Calculated properties

Formula & Space group & Method & Result \\
\hline
orthorhombic BaSbAs & Amm2, No. 38 & r²SCAN+rVV10 & interband ε2 (3 eV) 6.5; interband ε2 (5 eV) 8.1 \\
hexagonal Ir$_9$In$_5$B$_4$ & P-62m, No. 189 & r2SCAN & interband ε2 (3 eV) 14; interband ε2 (5 eV) 8.5 \\
MgCu15Zn4 & P4/mmm & r2SCAN & interband ε2 (0.5 eV) 33; interband ε2 (0.75 eV) 10; interband ε2 (1 eV) 4.9; interband ε2 (1.25 eV) 3.0; interband ε2 (1.5 eV) 2.2; interband ε2 (2 eV) 3.3 \\
Au3In2Ga & C2/c & r2SCAN & interband ε2 (0.5 eV) 128; interband ε2 (0.75 eV) 61; interband ε2 (1 eV) 46; interband ε2 (1.25 eV) 43; interband ε2 (1.5 eV) 32; interband ε2 (2 eV) 19 \\
tetragonal Ca$_2$YPt$_7$P$_3$ & I-4m2, No. 119 & r2SCAN & interband ε2 (3 eV) 13; interband ε2 (5 eV) 7.6 \\
YPt8 & I4/mmm & r2SCAN & interband ε2 (0.5 eV) 114; interband ε2 (0.75 eV) 73; interband ε2 (1 eV) 45; interband ε2 (1.25 eV) 35; interband ε2 (1.5 eV) 28; interband ε2 (2 eV) 18 \\
tetragonal Tl$_3$Au$_2$Br$_7$ & I4/mmm, No. 139 & r²SCAN+rVV10 & interband ε2 (0.5 eV) 6.2; interband ε2 (0.75 eV) 5.3; interband ε2 (1 eV) 7.3; interband ε2 (1.25 eV) 9.5; interband ε2 (1.5 eV) 5.8; interband ε2 (2 eV) 0.81 \\
tetragonal Fe$_5$IrPt$_2$ & I4/mmm, No. 139 & r2SCAN & interband ε2 (0.5 eV) 53; interband ε2 (0.75 eV) 34; interband ε2 (1 eV) 31; interband ε2 (1.25 eV) 26; interband ε2 (1.5 eV) 23; interband ε2 (2 eV) 21 \\
tetragonal ZrNbSi & I4/mmm, No. 139 & r2SCAN & interband ε2 (0.5 eV) 46; interband ε2 (0.75 eV) 36; interband ε2 (1 eV) 34; interband ε2 (1.25 eV) 31; interband ε2 (1.5 eV) 28; interband ε2 (2 eV) 25 \\
Y2SnGe2 & Cmmm & r2SCAN & interband ε2 (0.5 eV) 59; interband ε2 (0.75 eV) 32; interband ε2 (1 eV) 28; interband ε2 (1.25 eV) 26; interband ε2 (1.5 eV) 25; interband ε2 (2 eV) 21 \\
tetragonal Sc$_3$PdPt$_2$ & P4/mmm, No. 123 & r2SCAN & interband ε2 (0.5 eV) 13; interband ε2 (0.75 eV) 8.7; interband ε2 (1 eV) 9.9; interband ε2 (1.25 eV) 9.6; interband ε2 (1.5 eV) 7.1; interband ε2 (2 eV) 5.8 \\
tetragonal Ta$_4$AlGe & P4/mcc, No. 124 & r2SCAN & interband ε2 (3 eV) 17; interband ε2 (5 eV) 9.7 \\
tetragonal V$_4$FeRh & P4/mmm, No. 123 & r2SCAN & interband ε2 (0.5 eV) 72; interband ε2 (0.75 eV) 74; interband ε2 (1 eV) 71; interband ε2 (1.25 eV) 48; interband ε2 (1.5 eV) 37; interband ε2 (2 eV) 33 \\
tetragonal TiRh$_3$Zn$_2$ & P4/mmm, No. 123 & r2SCAN & interband ε2 (3 eV) 22; interband ε2 (5 eV) 8.9 \\
tetragonal CuMg$_4$O$_5$ & I4/mmm, No. 139 & r²SCAN+U & interband ε2 (0.5 eV) 0.00; interband ε2 (0.75 eV) 0.18; interband ε2 (1 eV) 0.88; interband ε2 (1.25 eV) 0.93; interband ε2 (1.5 eV) 1.0; interband ε2 (2 eV) 0.84 \\
tetragonal YMo$_2$Al$_4$ & I4/mmm, No. 139 & r2SCAN & interband ε2 (3 eV) 13; interband ε2 (5 eV) 13 \\
hexagonal Zr$_5$AlSn$_3$ & P6$_3$/mcm, No. 193 & r2SCAN & interband ε2 (3 eV) 14; interband ε2 (5 eV) 11 \\
orthorhombic SnGe$_2$Te$_3$ & Immm, No. 71 & r²SCAN+rVV10 & interband ε2 (0.5 eV) 28; interband ε2 (0.75 eV) 56; interband ε2 (1 eV) 71; interband ε2 (1.25 eV) 80; interband ε2 (1.5 eV) 125; interband ε2 (2 eV) 37 \\
LaRhIrGe2 & P4/nmm, #129 & r2SCAN & interband ε2 (3 eV) 12; interband ε2 (5 eV) 9.6 \\
orthorhombic Mg$_5$TaIr$_6$ & Immm, No. 71 & r2SCAN & interband ε2 (0.5 eV) 71; interband ε2 (0.75 eV) 41; interband ε2 (1 eV) 19; interband ε2 (1.25 eV) 15; interband ε2 (1.5 eV) 16; interband ε2 (2 eV) 19 \\
tetragonal La$_{10}$Sn$_4$N$_3$ & I4/mmm, No. 139 & r2SCAN & interband ε2 (3 eV) 11; interband ε2 (5 eV) 8.3 \\
tetragonal ScNb$_2$Si$_2$ & P4/mbm, No. 127 & r2SCAN & interband ε2 (3 eV) 18; interband ε2 (5 eV) 11 \\
tetragonal Y$_4$CoAg$_3$ & P4/mmm, No. 123 & r2SCAN & interband ε2 (3 eV) 8.3; interband ε2 (5 eV) 6.5 \\
hexagonal Nb$_3$B$_2$S & P6$_3$/mmc, No. 194 & r2SCAN & interband ε2 (3 eV) 16; interband ε2 (5 eV) 10 \\
tetragonal RuS & P4/nmm, No. 129 & r²SCAN+rVV10 & interband ε2 (3 eV) 21; interband ε2 (5 eV) 3.6 \\
tetragonal Dy$_2$CoGa$_8$ & P4/mmm, No. 123 & r2SCAN & interband ε2 (3 eV) 19; interband ε2 (5 eV) 7.0 \\
Nb3S & I-42m & r2SCAN & interband ε2 (3 eV) 22; interband ε2 (5 eV) 11 \\
cubic SrAmHfTiO$_6$ & F-43m, No. 216 & r²SCAN+U & interband ε2 (0.5 eV) 4.9; interband ε2 (0.75 eV) 4.4; interband ε2 (1 eV) 6.0; interband ε2 (1.25 eV) 4.2; interband ε2 (1.5 eV) 1.3; interband ε2 (2 eV) 0.05 \\
A15 Nb$_3$Al & - & r2SCAN & interband ε2 (0.5 eV) 97; interband ε2 (0.75 eV) 51; interband ε2 (1 eV) 31; interband ε2 (1.25 eV) 34; interband ε2 (1.5 eV) 29; interband ε2 (2 eV) 28 \\
tetragonal Y$_2$HfPt$_2$ & P4/mbm, No. 127 & r2SCAN & interband ε2 (3 eV) 9.5; interband ε2 (5 eV) 8.8 \\
orthorhombic Sc$_2$Pd$_3$Si$_5$ & Ibam, No. 72 & r2SCAN & interband ε2 (0.5 eV) 48; interband ε2 (0.75 eV) 39; interband ε2 (1 eV) 33; interband ε2 (1.25 eV) 26; interband ε2 (1.5 eV) 25; interband ε2 (2 eV) 21 \\
monoclinic Ti$_2$PdGe$_2$ & C2/m, No. 12 & r2SCAN & interband ε2 (0.5 eV) 68; interband ε2 (0.75 eV) 40; interband ε2 (1 eV) 38; interband ε2 (1.25 eV) 29; interband ε2 (1.5 eV) 23; interband ε2 (2 eV) 19 \\